Crystal, Space group, Case, Method, Mean atomic volume [A^3/atom]
MoW2Ta, Immm, under 8 GPa, r2SCAN, 16
FeCrTa2, Fm-3m, +1% biaxial strain parallel to (001), PET-OMat-S (machine-learned potential), 15
In4MgAgLa, P4/mmm, -, LDA, 24
GaZn4Ge, Pmmm, -, r2SCAN+SOC, 16
Cd3MgSeTe3, P3m1, -, r2SCAN, 33
Mg3Zn3S2Se4, Cm, +2% uniaxial strain along [010], MACE-MPA-0 (machine-learned potential), 24
Zn3InAlS6, R3, -, r2SCAN, 22
Zn3MgSe4, P-43m, -, HSE06, 24